First-principles data

Crystal, Space group, Case, Functional, Remark, Highest optical phonon frequency at Γ [cm^-1]
YCoAl2, "Cmcm, no. 63", -, PBEsol, without LO-TO splitting, 347
PdCuSbO, P4/nmm, on the lattice of PdCuAsO, HSE06, without LO-TO splitting, 545
FeSi-type RuGe, -, "-3% [001] uniaxial strain, lateral dimensions fixed", SOGGA, without LO-TO splitting, 321
Al2AsSb, "P-4m2, no. 115", under biaxial strain of +2.4% in the (001) plane, PBEsol, without LO-TO splitting, 341
Cs2AlH5, "P4/mmm, no. 123", -, r²SCAN, without LO-TO splitting, 1510
Ca4ZnCuO6, "C2/m, no. 12", -, PBEsol, without LO-TO splitting, 666
TiAgF6, "P-1, no. 2", under biaxial strain of +1.5% in the (001) plane, PBEsol, without LO-TO splitting, 619
ZnCdSSe, Cm, +0.5% biaxial strain in the (001) plane, PBEsol, without LO-TO splitting, 298